First-principles data

| crystal | case | theory | remark | result |
|---|---|---|---|---|
| amorphous In-Zn-O with In:Zn = 1:3 | O atom (neighbours Zn at 1.90 Å (which has 3 O), Zn at 2.01 Å (4 O), Zn at 2.02 Å (4 O), Zn at 2.04 Å (4 O); 2.41 Å from the defect) at an O vacancy (charge +2; the missing O was bonded to 4 Zn; nearest metals Zn at 1.9 Å, Zn at 2.1 Å, Zn at 2.4 Å, Zn at 2.9 Å and Zn at 2.9 Å) | HSE06 on r2SCAN geometries | such values missed their lab check; a learned potential made the glass | ¹⁷O C_Q -2.61 MHz; η (EFG) 0.56 |
| amorphous In-Ga-O with In:Ga = 2:1 | O atom (bonded to 4 In; 2.24 Å from the defect) at interstitial H (charge +1; as a hydroxyl; nearest metals In at 2.5 Å, In at 2.5 Å, In at 2.6 Å, In at 2.9 Å and Ga at 3.0 Å) | LAK on r2SCAN geometries | such values missed their lab check; a learned potential made the glass | ¹⁷O C_Q -2.62 MHz |
| amorphous Ga-Zn-O with Ga:Zn = 1:5 | O atom (bonded to 1 Ga and 2 Zn; 3.02 Å from the defect) at an O vacancy holding one H (charge -1; as H on metal; the missing O was bonded to 4 Zn; nearest metals Zn at 1.6 Å, Zn at 1.7 Å, Zn at 1.7 Å, Zn at 2.2 Å and Zn at 3.5 Å) | r²SCAN | such values missed their lab check; a learned potential made the glass; metals trap two of the electrons, and in HSE06 such forms are almost never as stable as charge +1; the sign means little, as η is near 1 | ¹⁷O C_Q 3.43 MHz; η (EFG) 0.94 |
| a-InGaZnO4 cooled at a rate of 3 × 10¹² K/s | O atom (neighbours Ga at 1.87 Å (which has 3 O), Ga at 1.89 Å (4 O), Zn at 2.05 Å (4 O); 2.21 Å from the defect) at an O vacancy holding one H (charge -1; as H on metal; the missing O was bonded to 1 In, 1 Ga and 1 Zn; nearest metals Zn at 1.7 Å, In at 2.0 Å, Ga at 2.6 Å, Ga at 3.4 Å and Ga at 3.6 Å) | LAK on r2SCAN geometries | such values missed their lab check; a learned potential made the glass; metals trap two of the electrons, and in HSE06 such forms are almost never as stable as charge +1 | ¹⁷O C_Q 4.98 MHz; η (EFG) 0.42 |
| amorphous Ga-Zn oxide (Ga:Zn = 1:2) | O atom (bonded to 3 Ga; 3.53 Å from the defect) at interstitial H (charge +1; as a hydroxyl; nearest metals Ga at 2.4 Å, Zn at 2.5 Å, Zn at 2.5 Å, Zn at 2.7 Å and Zn at 2.7 Å) | HSE06 on r2SCAN geometries | such values missed their lab check; a learned potential made the glass; includes a lasting rearrangement of the glass | ¹⁷O C_Q 5.42 MHz |
| amorphous In-Ga oxide (In:Ga = 3:1) | O atom (bonded to 4 In; 3.91 Å from the defect) at interstitial H (charge +1; as a hydroxyl; nearest metals Ga at 2.2 Å, In at 2.6 Å, In at 3.0 Å, Ga at 3.1 Å and In at 3.2 Å) | LAK on r2SCAN geometries | such values missed their lab check; a learned potential made the glass | ¹⁷O C_Q -2.93 MHz |
| amorphous In-Ga-O with In:Ga = 1:2 | O atom (bonded to 3 Ga; 2.70 Å from the defect) at interstitial H (charge -1; as a hydroxyl; nearest metals Ga at 2.4 Å, In at 2.8 Å, Ga at 2.9 Å, Ga at 3.1 Å and Ga at 3.4 Å) | HSE06 on r2SCAN geometries | such values missed their lab check; a learned potential made the glass; metals trap two of the electrons, and in HSE06 such forms are almost never as stable as charge +1 | ¹⁷O C_Q 5.62 MHz |
| amorphous In-Zn-O with In:Zn = 5:1 | O atom (neighbours Zn at 2.05 Å (which has 5 O), In at 2.14 Å (5 O), In at 2.17 Å (6 O), In at 2.17 Å (5 O); 3.39 Å from the defect) at an O vacancy (charge +2; the missing O was bonded to 3 In and 1 Zn; nearest metals Zn at 1.3 Å, In at 2.3 Å, In at 2.4 Å, In at 2.9 Å and Zn at 3.2 Å) | LAK on r2SCAN geometries | such values missed their lab check; a learned potential made the glass; includes a lasting rearrangement of the glass | ¹⁷O C_Q 2.39 MHz; η (EFG) 0.67 |